First-principles data

r2SCAN gives a Zn atom (bonded to 4 O; 3.79 Å from the defect) at an O vacancy holding one H (charge -1; as H on metal; the missing O was bonded to 1 In, 1 Ga and 2 Zn; nearest metals Zn at 1.9 Å, Zn at 2.0 Å, Ga at 2.0 Å, In at 2.2 Å and Zn at 2.8 Å) in In-Ga-Zn oxide (amorphous, 1:3:6 metal atomic ratio) (remark: not checked against measurements; a learned potential made the glass; it may ionize in a larger cell; metals trap two of the electrons, and in HSE06 such forms are almost never as stable as charge +1; without the cell's charged background, about 0.2 eV higher per unit of positive charge; with the core hole its sign may differ) an initial-state Zn 1s binding-energy shift (relative to its element's mean in the defect-free film) of -0.16 eV and an initial-state Zn 1s binding-energy shift (relative to the same atom without the defect) of -0.14 eV.

ωB97M-V with measured sublimation enthalpies predicts that the reaction Pt(acac)2(g) + 3/4 CH3CH(CH3)OH(g) → Pt(s) + 7/4 Hacac(g) + 3/4 CH3C(CH3)O(g) + 3/8 C2H4(g) + 1/2 CO(g) (Hacac: acetylacetone (enol), acac: acetylacetonate) (remark: this method missed its lab check) has a reaction enthalpy at 298 K of -0.91 eV.

HSE06 predicts that Sr at the Hf position paired with Ti at the Hf position in HfZrO₄ (Pc) (polar orthorhombic phase, Hf and Zr in alternate (001) planes, charge -1, spin 1/2, about C1 symmetry, nucleus: Ti with 6 O at 1.77 to 2.22 Å, part of the defect, 3.87 Å from the atom with the most spin) (remark: transition-metal guests' couplings missed their lab check; this charge is never the stable one) has a principal ⁴⁷Ti hyperfine value (smallest in size) of 0.06 MHz, a principal ⁴⁷Ti hyperfine value (middle in size) of 0.07 MHz, a principal ⁴⁷Ti hyperfine value (largest in size) of -0.09 MHz and a core-polarization part of the isotropic ⁴⁷Ti hyperfine coupling of -0.01 MHz.

r2SCAN gives He trapped at a vacancy of W in WN (Pm-3m) (He next to 4 N) (remark: not checked against measurements) a binding energy of interstitial He to the vacancy (positive if they attract, without zero-point energy) of 0.26 eV and a binding energy of interstitial He to the vacancy (positive if they attract, with zero-point energy) of 0.29 eV.

PBEsol gives atomic H_ads on the (100) face of TiN (Fm3̄m) (unreconstructed vicinal (501) surface, steps along [010], 10.5 Å terraces, one H per 8.4 Å of step, H at the step bonded to 1 step-foot Ti and 1 step-edge Ti) a height above the unrelaxed step edge of -0.19 Å, an offset from the unrelaxed step edge towards the lower terrace of 1.78 Å and a shortest H-Ti distance of 1.93 Å.

PBEsol ΔSCF on r2SCAN+rVV10 geometries gives a C atom (in C12H27HfO3; bonded to O and 3 C; one of 3 alike) of reacted Hf(OtBu)4 (split into C12H27HfO3 (on O) and C4H9O (on Mo)) on Mo(110) surface with a 1/2 ML (2×1) oxygen overlayer in threefold sites (θ = 0.55 nm⁻²) (remark: not checked against measurements; other products may be lower) a core-level C 1s binding-energy shift (relative to C bonded to O and 3 C in gaseous Hf(OtBu)4, after adding the adsorbate-free surface's work function) of -0.33 eV.

B3LYP-D4/C-PCM predicts that the second saddle point on the path by which water cleaves the Ge–O bond of the GeO₂ model compound Ge(OH)₃-OGe(OH)₃ in aqueous solution (4 further explicit waters, in pure water, associative path; at this point: H transfer) has a Ge-O distance (bond to the leaving group) of 1.824 Å and a magnitude of the imaginary frequency of 452 cm-1.

PBEsol on r2SCAN geometries predicts that vacancy-mediated Fe diffusion in MoN (Pnma) (substituting for Mo, with an Mo vacancy partner, cell setting b < c < a, rich conditions bounded by the elemental phases or by spontaneous vacancy formation, other compounds neglected) (remark: the same calculation in r2SCAN missed its lab check; the perfect host can distort, which makes this less sure; diffusion in real samples may be far faster) has an activation energy of diffusion with equilibrium vacancies (Mo-rich) of 3.51 eV and an activation energy of diffusion with equilibrium vacancies (N-rich) of 2.44 eV.

HSE06 gives substitutional Co on the Pd site in a freestanding pentagonal PdS₂ monolayer (remark: a hybrid suits the metal reservoir poorly; a lower bound, as the guest's own compounds aren't counted; not checked against measurements) a formation energy when neutral (S-rich, with Co from hcp Co) of -1.07 eV and a formation energy when neutral (Pd-rich, with Co from hcp Co) of 0.22 eV.

r2SCAN predicts that an In atom (bonded to 6 O at 2.07 to 2.32 Å) in In-Ga-Zn oxide (amorphous, 5:1:6 metal atomic ratio) (defect-free, melt-quenched sample 5) (remark: such values missed their lab check, which had only other elements; a learned potential made the glass) has a quadrupole coupling C_Q of ¹¹⁵In of 187 MHz and a field-gradient asymmetry η of 0.41.

r2SCAN gives interstitial H in amorphous In-Sn-O with an In/Sn atomic ratio of 1/1 (-1 charge state, Sn–OH–In hydroxyl, d(Sn–O) = 2.04 Å, d(In–O) = 2.13 Å, d(H···O) = 1.57 Å to the next O) (remark: a learned potential made the glass; this method's wavenumbers just missed their lab check) a harmonic O-H stretch wavenumber of 2979 cm-1, a O-H bond length of 1.002 Å and a Bader charge of H of 0.64 e.

ωB97M-V/SMD//B3LYP-D4 gives Si-H bond oxidation by HO₂⁻ in water (Si cluster model SiH(SiH₃)₂-H) (stepwise oxidation, etchant concentration 1 mol/L, no extra explicit H2O) (remark: this method missed its lab check; with so few waters the separated reactants lie too high, so the etchant seems too reactive) an electronic energy of the reactant complex relative to the separated reactants of -11.2 kJ/mol, an electronic energy of the first transition state relative to the separated reactants (Si-O forms) of -23.2 kJ/mol, an electronic energy of the intermediate relative to the separated reactants (adduct) of -52.3 kJ/mol and an electronic energy of the product complex relative to the separated reactants of -470.0 kJ/mol.

r2SCAN+rVV10 gives an N atom (bonded to 3 C and Al) of intact adsorbed AlH3(NMe3) on bare Ru(0001) (coverage 0.99 per nm²) a bond length N-C of 1.48 Å, a bond length N-Al of 1.98 Å and a height above the adsorbate-free surface's top heavy atom of 3.8 Å.

r2SCAN+rVV10 predicts that (La, W) co-doped monoclinic Hf₀.₅Zr₀.₅O₂ (P21/c) with 6.25% La and 3.12% W on the cation sites (zero external stress, random alloy modelled by one Zr₁₅Hf₁₄La₂WO₆₄ SQS) (remark: not checked against measurements) has a mean optical permittivity of 4.81.

PW6B95-D3(BJ)//ωB97X-D3(BJ) gives the gas-phase protolysis Cu(hfac)(cod) + CH3OH → Cu(CH3O)(cod) + Hhfac (Hhfac: hexafluoroacetylacetone (enol), cod: 1,5-cyclooctadiene, hfac: hexafluoroacetylacetonate) (remark: the same calculation in ωB97M-V missed its lab check on transition metals' reaction enthalpies) a reaction enthalpy at 298 K of 147.6 kJ/mol.

ωB97X-D3(BJ) predicts that the gas-phase ligand exchange MoOF4 + Al(C2H5)3 → MoO(C2H5)F3 + Al(C2H5)2F has a Mo-F distance (reacting bond in the first reactant) of 1.84 Å, a Mo-F Mayer bond order (reacting bond in the first reactant) of 0.90, a Hirshfeld charge on the Mo in the first reactant of 1.13 e, a Al-C distance (reacting bond in the second reactant) of 1.96 Å, a Al-C Mayer bond order (reacting bond in the second reactant) of 1.03 and a Hirshfeld charge on the Al in the second reactant of 0.57 e.

r2SCAN+rVV10 gives anatase TiO2 with 1 Lu for Ti and 1 interstitial H in 16 formula units (lowest arrangement found, stress-free) (remark: this method missed its lab check; the rutile cell can't hold a distortion that may lower it; these methods wrongly put other TiO2 phases below rutile) an energy relative to the rutile phase of 8.2 meV per formula unit.

r2SCAN+rVV10 gives the reaction GeH3SiH3(g) → GeH2SiH3* + H* (dissociative adsorption) at neighbouring atoms of two dimers in one row (bare Si and bare Si) on clean Si(001)-(2×1) surface (simulation box cross-sectional area: 2.36 nm2) (remark: so low a frequency is only rough) a lower bound on the transition state's imaginary frequency of 76 cm-1.

PBEsol gives a single Au adatom on Ta(100) (remark: the same calculation in r2SCAN+rVV10 missed its lab check on metal adatoms) an adsorption energy from the free atom (negative if bound) of -4.688 eV.

r2SCAN predicts that oxygen diffusion along the Σ9 (114)[11̄0] symmetric tilt grain boundary in bcc Nb (remark: this method missed its lab check) has a segregation energy from its most stable site in bulk Nb (negative if bound) of 0.13 eV.

HSE06 on r2SCAN geometries gives an O atom (bonded to 2 In and 1 Ga; 3.98 Å from the defect) at an O vacancy holding one H (charge -1; as H on metal; the missing O was bonded to 1 In and 2 Ga; nearest metals Ga at 1.6 Å, Ga at 1.6 Å, In at 2.3 Å, In at 3.4 Å and Ga at 3.6 Å) in amorphous In-Ga oxide (In:Ga = 1:1) (remark: such values missed their lab check; a learned potential made the glass; metals trap two of the electrons, and in HSE06 such forms are almost never as stable as charge +1) a quadrupole coupling C_Q of ¹⁷O of 6.11 MHz.

RPBE//r2SCAN+rVV10 gives a neutral As atom on Si's site in clean Si(001)-2×1, strained by −1.5% in its plane (simulation box cross-sectional area: 2.29 nm2) (remark: r2SCAN+rVV10 missed its lab check; a carrier lies partly on the slab's underside; may include the trapping of the dopant's carrier) a segregation energy from the ninth atomic layer to the top atomic layer (negative if favourable) of -1.25 eV, a segregation energy from the ninth atomic layer to the second atomic layer (negative if favourable) of -0.29 eV, a segregation energy from the ninth atomic layer to the third atomic layer (between the dimer rows) (negative if favourable) of -0.10 eV, a segregation energy from the ninth atomic layer to the third atomic layer (under a dimer row) (negative if favourable) of -0.27 eV, a segregation energy from the ninth atomic layer to the fourth atomic layer (between the dimer rows) (negative if favourable) of -0.13 eV and a segregation energy from the ninth atomic layer to the fourth atomic layer (under a dimer row) (negative if favourable) of -0.33 eV.

HSE06 on r2SCAN geometries predicts that a Ga atom (bonded to 5 O; 3.66 Å from the defect) at an O vacancy holding one H (charge -1; as H on metal; the missing O was bonded to 3 Ga; nearest metals Ga at 1.5 Å, Ga at 1.5 Å, Ga at 1.8 Å, Ga at 3.3 Å and Ga at 3.5 Å) in amorphous GaZnO_x (Ga/Zn = 5/1) (remark: such values missed their lab check; a learned potential made the glass; metals trap two of the electrons; the sign means little, as η is near 1) has a quadrupole coupling C_Q of ⁷¹Ga of 8.0 MHz.

RPBE gives a Ga dangling bond (backed by three N) near the interface of SiO2 on the polar faces of Al0.25Ga0.75N (0.6 Å into the Al0.25Ga0.75N from interface 1, the metal face, (0001), of Al0.25Ga0.75N against SiO2, total charge 0, reaction: among the atoms of Ga-H + H′2, a step that breaks Ga-H and H-H and forms Ga-O and H-H) (remark: one path at one site in one model; the H2 is bound to the site; the products have a lower arrangement; not checked against measurements) an energy of the final state relative to the neutral passivated site alone and H2 in the gas of 0.54 eV.